DFT results

bare Pt(111), H2 adsorbed on a full inhibitor layer of butanethiol (bound by BuSH → C4H9S* + ½ H2; 5.4 per nm²), 1.67 nm² cell, gas at 10 Pa by transition-state theory on rev-vdW-DF2//r2SCAN+rVV10 (remark: r2SCAN+rVV10 missed its lab check on layers' densities and losses; the reference surface relaxed to a lower form) => log10(θ) at adsorption-desorption equilibrium for the intact molecule, 250 °C, reactions ignored -6.1
clean (100)-oriented TiC surface, RuO4 adsorbed, 1.21 nm² cell, gas at 10 Pa by transition-state theory on optB88-vdW//r2SCAN+rVV10 (remark: not checked against measurements; a structure isn't fully relaxed) => log10(θ) at adsorption-desorption equilibrium for the intact molecule, 250 °C, reactions ignored 0.0
amorphous Si$_{3}$N$_{4}$, surface groups: 4.3 NH$_{2}$/nm² + 4.3 NH/nm², HfCl4 adsorbed on a full inhibitor layer of (3-aminopropyl)triethoxysilane (bound by APTES → SiC9H22NO3* + H*; 1.7 per nm²), 1.16 nm² cell, gas at 10 Pa by transition-state theory on optB88-vdW//r2SCAN+rVV10 (remark: not checked against measurements; one patch of a glass that a learned potential made; the reference layer relaxed to a lower form; the slab has a lower form; with estimated vibrations) => log10(θ) at adsorption-desorption equilibrium for the intact molecule, 250 °C, reactions ignored 0.0
monoclinic HfO$_{2}$(001) (aminated, bridging NH$_{2}$: 3.8 nm⁻², bridging OH: 3.8 nm⁻²), RuO4 adsorbed, 1.06 nm² cell, gas at 10 Pa by transition-state theory on optB88-vdW//r2SCAN+rVV10 (remark: not checked against measurements; includes a rearrangement of the surface; the slab has a lower form) => log10(θ) at adsorption-desorption equilibrium for the intact molecule, 250 °C, reactions ignored -5.7